PBEsol on HSE06 geometries run on zincblende gallium monophosphide in F-43m, oxygen on the phosphorus site, charge 0, spin 1/2, about C3v symmetry, nucleus: P with 4 Ga at 2.36 to 2.38 Å, 8.03 Å from the atom with the most spin, mean of 6 alike (remark: the isotropic part lacks core polarization; in a test radical the isotropic part was over 25% off the all-electron value) finished: isotropic component of the phosphorus-31 hyperfine tensor = 12.0 MHz, axial hyperfine parameter b of phosphorus-31 (with A∥ = a + 2b) = 1.07 MHz